HSE06 run on Li2O (Fm-3m), -4.5% biaxial strain in the (110) plane, other dimensions held finished: theoretical band gap = 6.7 eV [experiment: unstrained Li2O (Fm-3m): band gap = 8.0 eV (single crystal)]
PBEsol run on HfZr3Pd2 (P4mm), at 8 GPa (remark: without LO-TO splitting) finished: highest zone-center phonon frequency = 242 cm⁻¹
MACE-MPA-0 (machine-learned potential) run on HgMg3Mn2Se6 (P3m1, No. 156) (remark: not the ground state) finished: formation energy = -0.8 eV per atom
LDA run on AgBeNaSe4Si (I-4, No. 82), -1.6% uniaxial strain along [110] finished: theoretical band gap = 1.4 eV